First-principles data

Crystal	Space group	System	Theory	net magnetic moment of the simulation cell (spin only) [Bohr magnetons]	Largest on-site spin moment [Bohr magnetons]
AlPb$_{2}$NbO$_{6}$	#25	N-for-O substitution (site 4 of 5), x_N = 16.7%	PBEsol	0.944	0.704